First-principles data

Task: estimate the PBEsol result for germanium at the silicon position (next to 6 Fe, 1 Mn and 6 Si) in Fe3MnSi4 (space group R3) (1 out of 16).
Answer: density of states within about 0.4 eV of the Fermi level 0.874 states/eV per atom, spin polarisation near the Fermi level -7.99 %, net spin moment of the cell 3.548 μB and largest spin moment on one atom 0.531 μB

Q: What does PBEsol give for the CsGaHg2Se4(001) surface (space group I222) (13.7 Å thick film)?
A: The ionization potential is 5.57 eV.

Task: estimate the r2SCAN+rVV10 result for the AcCsS2(11-20) surface (space group R3m) (4.4 Å thick film).
Answer: calculated smallest direct gap 2.995 eV

Q: What does PBEsol give for palladium at the silicon position in HfNi2Si2 (space group I4/mmm) (dopant: Pd, 10%)?
A: The density of states within about 0.4 eV of the Fermi level is 0.612 states/eV per atom.

Task: estimate the SOGGA result for CaRu2S6 (space group P-31m) (remark: doubtful: it includes the strain energy of another functional's geometry).
Answer: formation energy -0.65 eV per atom

Q: What does HSE06 give for S3TeZn4 (space group P-4m2)?
A: The calculated widest gap near the Fermi level is 2.076 eV and the calculated gap between filled and empty levels is 2.076 eV.

Q: What does PBEsol+SOC give for the (100) surface of CeNi2P2 (space group I4/mmm) (5.8 Å film)?
A: The surface energy is 1.75 J/m².

Q: What does r2SCAN give for Ti substituting for Ni in Ni3Si (space group Pm-3m) (1 in 24)?
A: The substitution energy is 0.06 eV.

Task: estimate the r2SCAN result for selenium at the sulfur position (site 2 of 2) in S3Sc2 (space group Fddd) (1 out of 24).
Answer: lattice constant a 7.438 Å, lattice constant b 10.42 Å, lattice constant c 22.16 Å, mean distance from the doped site to its 4 nearest neighbours 2.674 Å and change in volume per atom 0.537 %

Task: estimate the HSEsol+SOC result for a neutral arsenic-on-phosphorus antisite (site 1 of 3) in AsNb4P3 (space group Pc) (cell size N_atoms = 32).
Answer: calculated widest gap near the Fermi level 0.245 eV

Q: What does HISS give for CuPSe (space group Pnma)?
A: The density of states within about 0.4 eV of the Fermi level is 0.063 states/eV per atom.

Task: estimate the vdW-DF3-opt1 result for a neutral antimony monovacancy in Ag2Na4PSb (space group Amm2) (32-atom supercell, elemental reference states) (remark: doubtful: it includes the strain energy of another functional's geometry).
Answer: formation energy 2.43 eV

Task: estimate the r2SCAN result for B2RuTi2 (space group P4/mbm).
Answer: lattice constant a 5.845 Å and lattice constant c 3.185 Å

Q: What does r2SCAN+D3(BJ) give for germanium at the nitrogen position in AtNTh (space group P4/nmm) (1 out of 8)?
A: The calculated widest gap near the Fermi level is 1.296 eV and the calculated gap between filled and empty levels is 0.000 eV.

Task: estimate the SOGGA result for substitutional lithium in fcc Au (1 out of 27) (remark: doubtful).
Answer: density of states within about 0.4 eV of the Fermi level 0.290 states/eV per atom

Q: What does MACE-MPA-0 (machine-learned potential) give for a neutral zirconium interstitial in HfOZr2 (space group Pnna) (32-atom supercell, elemental reference states)?
A: The formation energy is 3.46 eV.

Q: What does PBEsol give for Hf2Sc2Zr (space group R-3m)?
A: The formation energy is 0.05 eV per atom.

Task: estimate the PET-OMat-S+D3(BJ) (machine-learned potential) result for Cl3RbSr (space group P4/mbm).
Answer: elastic constant C44 7.66 GPa, Poisson's ratio (Hill average) 0.313, longitudinal speed of sound in a polycrystal 3.564 km/s, transverse speed of sound in a polycrystal 1.861 km/s and elastic Debye temperature 192.0 K

Q: What does LDA give for Al4Co2Ir (space group Cmmm)?
A: The calculated band gap is 0.00 eV.

Task: estimate the r2SCAN result for zinc at the gallium position (site 4 of 5) in As2Ga5InP4 (space group Cm) (1 out of 15).
Answer: lattice constant a 14.76 Å, lattice constant b 3.918 Å, lattice constant c 9.438 Å, mean distance from the doped site to its 4 nearest neighbours 2.420 Å and change in volume per atom -0.271 %

Task: estimate the PET-MAD-S 1.6 (machine-learned potential) result for Cs2Rb2OAt2 (space group I4/mmm).
Answer: shear modulus (Hill average) 6.11 GPa, Young's modulus (Hill average) 15.02 GPa, elastic constant C11 20.01 GPa, elastic constant C12 3.79 GPa, elastic constant C13 4.16 GPa and elastic constant C33 18.73 GPa

Q: What does PBEsol+U give for the O4TaTi(001) surface (space group P2/c) (10.0 Å thick film)?
A: The ionization potential is 5.00 eV.

Q: What does PBEsol give for Sr substituting for Ba in Ba2Au4AlGe3 (space group P-4m2) (25% Sr)?
A: The density of states within about 0.4 eV of the Fermi level is 0.430 states/eV per atom.

Task: estimate the PBEsol result for the CaMg6Zn6(10-11) surface (space group P6/mmm) (4.2 Å thick film).
Answer: surface energy 0.93 J/m²